r2SCAN meta-GGA gives RbUO$_{3}$Cl [P2$_{1}$/m] a shear modulus G of 16 GPa and an E-modulus of 40 GPa.
DFT (PBE) predicts that V$_{4}$SiB$_{4}$ [Immm] has a shear modulus G of 126 GPa and an E-modulus of 323 GPa.
r2SCAN meta-GGA gives BaHgO$_{2}$ [R$\bar{3}$m] a shear modulus G of 11 GPa and an E-modulus of 30 GPa.
r2SCAN meta-GGA gives ScCo$_{2}$C$_{2}$ [I4/mmm] a shear modulus G of 100 GPa and an E-modulus of 268 GPa.